Calculations on 2-manganese tetraphosphide (space group P-1) with r2SCAN+rVV10 yield a formation energy of -0.38 eV per atom.

With r2SCAN+rVV10, we obtain for HgSe4Tl2 (space group Cmc21) a bulk modulus of 31 GPa.

With r2SCAN meta-GGA, we obtain for CoNaO4Ti (space group P-6) a density of 4.73 g/cm³, an energy above competing phases of 64 meV/atom and a cohesive energy of 5.41 eV/atom.

In experiments on Mg(OH)2 (P-3m1), the density is 2.4 g/cm³ (293 K). Calculations on MDH (space group P41212) with r2SCAN+D3 yield a density of 2.66 g/cm³ and an energy above competing phases of 33 meV/atom.

With HSE06 hybrid DFT, we obtain for H4O4Zr (space group Cmmm) a theoretical least direct gap of 4.58 eV.

Calculations on AgMnTe2 (space group Fd-3m) with r2SCAN+rVV10 yield a largest atomic moment of 4.21 μB, a magnetisation of 0.48 T, a size of the spin polarisation at Fermi level of 98 % and a lead of parallel spins over the best other order of 37 meV per magnetic atom.

With DFT (PBE), we obtain for Be2CaN2 (space group I4/mcm) a magnetic moment of 0.00 μB per atom.

Calculations on PtTa (space group P4/mmm) with DFT (PBE) yield a volume of 16.4 Å³ per atom.

Calculations on BaCCsFO3 (space group P-6m2) with r2SCAN+rVV10 yield a density of 4.27 g/cm³ and a cohesive energy of 5.50 eV/atom.

Calculations on KNi2O6Te (space group Ama2) with r2SCAN+rVV10 yield a volume of 14.4 Å³ per atom.

Calculations on AuCs3Sb2Sn2 (space group Cmm2) with r2SCAN meta-GGA yield a magnetic moment of 0.00 μB per atom.

With r2SCAN meta-GGA, we obtain for InAlTe3 (space group Cm) a formation energy of -0.49 eV per atom.